Calculated properties

Calculations on H2 adsorbed on a full inhibitor layer of CF3COOH (bound by CF3COOH → C2O2F3* + ½ H2; 5.6 per nm²) on bare TiN(100) (1.78 nm² cell) with transition-state theory on optB88-vdW//r2SCAN+rVV10 (remark: r2SCAN+rVV10 missed its lab check on layers' densities and losses) yield a log10 of the rate constant of molecular desorption in s⁻¹ (150 °C) of 11.4, a log10 of the rate constant of molecular desorption in s⁻¹ (250 °C) of 11.4, a log10 of the rate constant of molecular desorption in s⁻¹ (350 °C) of 11.3 and a log10 of the rate constant of molecular desorption in s⁻¹ (450 °C) of 11.3.
With optB88-vdW//r2SCAN+rVV10, we obtain for the reaction Cl* + Hf(NEtMe)4 → NEtMe* + HfCl(NEtMe)3 (Hf(NEtMe)4 = tetrakis(ethylmethylamido)hafnium) on α-cristobalite SiO2(101) with 4.9 Cl per nm² (1.63 nm² cell) (remark: not checked against measurements; the gaseous product is hardly bound there) a reaction energy (from the separated reactants to the adsorbed products) of -0.63 eV.
Calculations on the reaction [C4H9S]* + TaCl5 → Cl* + [C4H9S]TaCl4 at a full inhibitor layer of butanethiol (bound by BuSH → C4H9S* + ½ H2; 6.1 per nm²), less one molecule per cell, on clean W(110) surface (1.48 nm² surface unit cell) with rev-vdW-DF2//r2SCAN+rVV10 (remark: not checked against measurements; other bonds change too; the reference layer relaxed to a lower form) yield a reaction energy (from the separated reactants to the separated products) of 1.09 eV.
Calculations on the reaction Mo(CO)6 → Mo(CO)5* + CO* at a full inhibitor layer of pyridine (bound by pyridine → C5H4N* + ½ H2; 4.6 per nm²), less one molecule per cell, on clean Mo(110) surface (in-plane cell area 1.54 nm², pressure of the gas 10 Pa) with transition-state theory on r2SCAN+rVV10 (remark: not checked against measurements; from a constrained structure, not a true saddle; the rate leaves out the wait in a deeper state, so may be far too fast; the top may be a constrained point on the way into the layer; with estimated vibrations) yield a log10 of the prefactor of the reaction from the adsorbed state in s⁻¹ (250 °C) of 9.4, a log10 of the rate constant of the reaction from the adsorbed state in s⁻¹ (250 °C) of 11.3, a log10 of the reverse rate constant in s⁻¹ (250 °C) of -5.3 and a log10 of the reaction probability per collision (250 °C) of -1.3.
With transition-state theory on ωB97M-V//r2SCAN+rVV10, we obtain for tetrakis(dimethylamido)hafnium adsorbed on a full inhibitor layer of aniline (bound by aniline → C6H6N* + H*; 1.7 per nm²) on bare amorphous HfO2 (1.19 nm² cell, gas at 10 Pa) (remark: not checked against measurements; one patch of a glass that a learned potential made; with estimated vibrations) a log10 of the equilibrium fractional coverage by the intact molecule, ignoring reactions (250 °C) of -1.1.
Calculations on a full inhibitor layer of aniline (bound by aniline → C6H6N* + ½ H2) on clean Rh(111) surface (0.99 nm² periodic slab, molecular surface concentration 3.0 nm⁻²) with r2SCAN+rVV10 yield a mean length of the N-Rh bonds to the surface of 2.13 Å, a mean length of the C-Rh bonds to the surface of 2.18 Å, a mean Bader charge of a molecule's largest adsorbed fragment of -0.45 e and a change in the cell's dipole moment from the uninhibited surface (positive if its positive end points outward) of 0.82 e Å.
With optB88-vdW//r2SCAN+rVV10, we obtain for the reaction [C4H9S]* + Ru(EtCp)2 → EtCp* + [C4H9S]Ru(EtCp) (Ru(EtCp)2 = bis(ethylcyclopentadienyl)ruthenium) at a full inhibitor layer of butanethiol (bound by BuSH + OH* → C4H9S* + H2O; 5.8 per nm²) on hydroxylated (0001) surface of hexagonal La2O3 with 10.0 OH groups per nm² (1.20 nm² surface unit cell) (remark: not checked against measurements; from a constrained structure, not a true saddle; the slab has a lower form; the surface has many forms, and lower ones may exist) a transition-state energy (relative to the separated reactants) of 9.97 eV.
Calculations on the reaction HfCp2Me2 → Hf(C5H5)2Me* + Me* (HfCp2Me2 = bis(cyclopentadienyl)dimethylhafnium) at a full inhibitor layer of pyridine (bound by pyridine → C5H4N* + ½ H2; 4.7 per nm²), less one molecule per cell, on bare Cu(111) (1.48 nm² cell, gas at 10 Pa) with transition-state theory on optB88-vdW//r2SCAN+rVV10 (remark: not checked against measurements; from a constrained structure, not a true saddle; its electronic state is in doubt; with estimated vibrations) yield a Arrhenius activation energy of the reaction from the adsorbed state (250 °C) of 1.78 eV, a log10 of the rate constant of the reaction from the adsorbed state in s⁻¹ (250 °C) of -5.1, a log10 of the reverse rate constant in s⁻¹ (250 °C) of 5.6 and a log10 of the forward rate per site in s⁻¹, ignoring the reverse reaction (250 °C) of -11.3.
Calculations on the reaction [C6H12BO2]* + Ru(tmm)(CO)3 → [C6H12BO2]Ru(tmm)(CO)2* + CO (Ru(tmm)(CO)3 = tricarbonyl(trimethylenemethane)ruthenium) at a full inhibitor layer of pinacolborane (bound by HBpin + H* → BC6H12O2* + H2; 1.7 per nm²) on a-Si3N4 with an areal density of 4.3 per nm² for NH2 and 4.3 per nm² for NH (1.16 nm² surface unit cell) with ωB97M-V//r2SCAN+rVV10 (remark: not checked against measurements; its edge-sharing tetrahedra may be unusually reactive; one patch of a glass that a learned potential made; the slab has a lower form) yield a transition-state energy (relative to the separated reactants) of 1.23 eV, an activation barrier (from the adsorbed state) of 1.87 eV, a reaction energy (from the separated reactants to the adsorbed products) of 0.83 eV and a reaction energy (from the separated reactants to the separated products) of 0.84 eV.
Calculations on the reaction O-[C5H5N]* + MoO2Cl2 → O-MoOCl2(O[C5H5N])* at a full inhibitor layer of pyridine (bound by pyridine → C5H4N* + H*; 2.0 per nm²), less one molecule per cell, on amorphous MoO3, OH coverage 4.1 nm⁻² (native MoOx model) (in-plane cell area 1.46 nm², pressure of the gas 10 Pa) with transition-state theory on rev-vdW-DF2//r2SCAN+rVV10 (remark: not checked against measurements; a lower path may exist; a structure isn't fully relaxed; from a constrained structure, not a true saddle; its electronic state is in doubt; one patch of a glass that a learned potential made; the product can fall back, so it assumes a further step that takes 1 s; with estimated vibrations) yield a log10 of the net rate per site in s⁻¹, ignoring competing reactions (250 °C) of -16.8, a log10 of the net rate per site in s⁻¹, ignoring competing reactions (400 °C) of -16.1 and a log10 of the net rate per site in s⁻¹, ignoring competing reactions (550 °C) of -15.8.
With transition-state theory on optB88-vdW//r2SCAN+rVV10, we obtain for the reaction Ru(EtCp)2 → C14H17Ru* + H* (by C-H scission; Ru(EtCp)2 = bis(ethylcyclopentadienyl)ruthenium) at a full inhibitor layer of (dimethylamino)trimethylsilane (bound by SiMe3(NMe2) → SiC5H14N* + ½ H2; 2.2 per nm²), less one molecule per cell, on bare Ru(10-10) (0.92 nm² cell, gas at 10 Pa) (remark: not checked against measurements; crowded by its periodic images; its electronic state is in doubt; r2SCAN+rVV10's magnetism here may be an artefact; with estimated vibrations) a Arrhenius activation energy of the reaction from the adsorbed state (250 °C) of 0.55 eV and a log10 of the rate constant of the reaction from the adsorbed state in s⁻¹ (250 °C) of 8.3.
Calculations on bis(cyclopentadienyl)ruthenium adsorbed on amorphous Al2O3 with a surface F density of 7.2 nm⁻² (in-plane cell area 1.11 nm², pressure of the gas 10 Pa) with transition-state theory on optB88-vdW//r2SCAN+rVV10 (remark: not checked against measurements; one patch of a glass that a learned potential made; the slab has a lower form) yield a log10 of the equilibrium fractional coverage by the intact molecule, ignoring reactions (250 °C) of -3.2.
Calculations on the reaction [C4H9S]* + MoCl5 → Cl* + [C4H9S]MoCl4 at a full inhibitor layer of butanethiol (bound by BuSH + OH* → C4H9S* + H2O; 5.7 per nm²) on wurtzite CoO(0001) with 5.7 bridging OH per nm² (a model of cobalt's native oxide) (1.40 nm² cell, gas at 10 Pa) with transition-state theory on rev-vdW-DF2//r2SCAN+rVV10 (remark: not checked against measurements; from a constrained structure, not a true saddle; in the adsorbed product the ligand only bridges to the surface; its electronic state is in doubt; other bonds change too; the top may be a constrained point on the way into the layer; this method nearly closes the oxide's gap; with estimated vibrations) yield a log10 of the reverse rate constant in s⁻¹ (400 °C) of 7.6.